DFT results

Formula & Space group & Case & Functional & Remark & Result & experiment \\
\hline
WB4 & Immm & - & rev-vdW-DF2 & doubtful: it includes the strain energy of another functional's geometry & formation energy from the elements -0.1 eV per atom & - \\
Al2PSb & R3m & -1.6% biaxial strain in the (0001) plane & GGA-PBEsol & - & lattice parameter a 4.041 Å; lattice parameter c 20.42 Å; D$_{calc}$ 3.566 g/cm³; avg. NN distance r$_{NN}$ 2.437 Å; d$_{min}$(P–first shell) 2.369 Å; maximum first-shell P–neighbour separation r$_{max}$ 2.435 Å & - \\
MgCdSnGeO6 & R3 & +2% uniaxial strain along [1-100] & PET-MAD-S 1.6 (machine-learned potential) & - & volume per atom 11 A^3/atom & - \\
CdZnS$_{2}$ & P3m1 & biaxially strained by +1.2% in the (10$\bar{1}$0) plane & PET-OMat-S (machine-learned potential) & - & volume per atom 23 A^3/atom & - \\
Ca2NBr & R-3m & +1.5% biaxial strain in the (0001) plane & rev-vdW-DF2 & - & strain energy per atom 3.995 meV per atom; mean biaxial stress (tension positive) 2.114 GPa & - \\
AlB$_{2}$N$_{2}$P & Cm & biaxially strained by +1% in the (001) plane, cell otherwise fixed & r2SCAN+D3(BJ) & - & strain energy per atom 1.641 meV per atom; mean biaxial stress (tension positive) 2.494 GPa & - \\
In$_{3}$GaAlSb$_{5}$ & P1 & Cm configuration, 42% heteroatomic pairs & GGA-PBE & - & lattice parameter a 4.565 Å; lattice parameter b 7.935 Å; lattice parameter c 10.24 Å; D$_{calc}$ 5.149 g/cm³; avg. NN distance r$_{NN}$ 2.749 Å & - \\
TiO2 & P42/mnm & on the lattice of GeO2 & GGA-PBEsol & - & theoretical E$_{g}$ 1.9 eV & unstrained TiO2 (rutile, P42/mnm): band gap 3.0 eV (bulk) \\
Cd$_{2}$Zn$_{6}$S$_{7}$Se & Cm & biaxially strained by +1.5% in the (010) plane & GGA-PBEsol & - & maximum first-shell S–neighbour separation r$_{max}$ 2.543 Å; perpendicular strain ε$_{⊥}$ along the (010) normal -1.311 % & - \\
rock-salt magnesium sulfide & Fm$\bar{3}$m & - & PET-OMat-S (machine-learned potential) & - & Hill-averaged shear modulus G$_{H}$ 51.28 GPa; E$_{VRH}$ 124.1 GPa; c$_{11}$ 135.7 GPa; c$_{12}$ 39.05 GPa; c$_{44}$ 53.35 GPa; Poisson's ratio ν$_{H}$ in the Hill approximation 0.210 & - \\
Ga$_{3}$As$_{2}$Sb & I$\bar{4}$m2 & - & MS2 & - & formation energy from the elements -0.2 eV per atom & - \\
Al3GaS6 & R3 & - & MACE-MPA-0 (machine-learned potential) & - & formation energy from the elements -0.9 eV per atom & - \\